Calculated properties

Mg in bcc Mo (at the Σ13 (431)[-111] STGB), GB solute coverage = 0.99 atoms nm⁻² by r²SCAN (remark: this method missed its lab check) => strongest-binding-site segregation energy, relative to the most stable site in bulk Mo (negative if bound) -0.44 eV